GaNbTa₆ (Pm3̄) | r²SCAN | number of electrons in occupied 5d states per Ta atom: 4.0 | tantalum 5d band centre (filled states only, Fermi level at zero): -1.90 eV | number of electrons in occupied 4d states per Nb atom: 4.2 | niobium 4d band centre (filled states only, Fermi level at zero): -1.99 eV | number of electrons in occupied 4s states per Ga atom: 1.1 | gallium 4s band centre (filled states only, Fermi level at zero): -7.21 eV
C₂₀H₁₃BrO₅ (P1̄) | r2SCAN+rVV10 | number of electrons in occupied 4p states per Br atom: 5.0 | barycentre of the filled part of the Br 4p band referenced to the valence band edge Ev: -2.14 eV
δ-Cr | r²SCAN | Re εr at 633 nm wavelength: -6.0 | imaginary part of the dielectric function at 633 nm: 43
C₁₀H₁₂N₂OS₂ (P1̄) | r2SCAN+rVV10 shifted to the HSE06 gap | calculated absorption onset relative to the band gap: 0.16 eV | absorption threshold for vertical transitions at α = 10 μm⁻¹: 3.27 eV | α_dir(589 nm): 0.00 per μm | limiting efficiency of a 0.5-micrometre-thick solar cell based on the direct absorption spectrum: 2.4 %